At the r²SCAN+rVV10 level, trimethylgallium adsorbed on pristine TiN(100) (in-plane cell area 1.16 nm²) shows a minimum interatomic distance between Ga of the adsorbed molecule and N of the substrate surface of 2.07 Å, a minimum interatomic distance between C of the adsorbed molecule and Ti of the substrate surface of 2.66 Å, a largest relative Ga–C bond length change (elongation) in the adsorbed molecule of 3 % and a q$_{Bader}$ of the adsorbed molecule of -0.15 e.